Crystal & Case & Functional & Remark & Result \\
\hline
dissociation of adsorbed MoOCl$_2$ into adsorbed MoOCl and Cl on Mo/Si-terminated tetragonal MoSi$_2$(110) & - & r2SCAN+rVV10//rev-vdW-DF2 & the same calculation in rev-vdW-DF2 missed its lab check; the saddle has no imaginary mode on a rigid slab & energy barrier for the surface reaction from the adsorbed initial state 0.21 eV \\
dissociation step *Ni(CO)$_3$ → *Ni(CO)$_2$ + *CO on the (111) facet of NiSi terminated by both Ni and Si & - & RPBE//rev-vdW-DF2 & the top lies below the separated reactants or products & energy barrier for the surface reaction from the adsorbed initial state -0.01 eV \\
elementary step RuCl2(CO)* + * → RuCl2* + CO* on Ru(0001) & - & rev-vdW-DF2 & this method missed its lab check & energy barrier for the surface reaction from the adsorbed initial state 0.15 eV \\
splitting of the cyclic adsorbate CH$_2$CH$_2$CHCHCH into adsorbed CpH and one hydrogen adatom on the aluminum-terminated (110) facet of Al$_3$Ta & - & RPBE//rev-vdW-DF2 & - & energy barrier for the surface reaction from the adsorbed initial state 1.42 eV \\
BH(ads) → B(ads) + H(ads) on Rh(111) at 13.9 nm⁻² F precoverage & slab cell with a surface area of 1.01 nm² & rev-vdW-DF2 & this method missed its lab check on clean surfaces' barriers; an adsorbed state may be short-lived; only an estimate, as no saddle converged & energy barrier for the surface reaction from the adsorbed initial state 1.98 eV \\
MoO(acac)(ad) → Mo(acac)(ad) + O(ad) on molybdenum (110) & acac: acetylacetonate & rev-vdW-DF2 & this method missed its lab check; the barrier may be far too high, as the path may not begin at the reactant's lowest pose & energy barrier for the surface reaction from the adsorbed initial state 1.06 eV \\
the reaction SiH4* → SiH3* + H* on Si-terminated Mo3Si(110) & - & r2SCAN+rVV10//rev-vdW-DF2 & the same calculation in rev-vdW-DF2 missed its lab check & energy barrier for the surface reaction from the adsorbed initial state 0.23 eV; E$_{TS}$ − E(gas-phase reactant) -1.29 eV \\
reaction Al(N(CH3)2)3* → Al(N(CH3)2)2* + N(CH3)2* on Al-terminated Al3Ti(110) & - & RPBE//rev-vdW-DF2 & the saddle has no imaginary mode on a rigid slab; the barrier may be too low, as DFT didn't follow the whole path & energy barrier for the surface reaction from the adsorbed initial state 0.65 eV; E$_{TS}$ − E(gas-phase reactant) -0.28 eV \\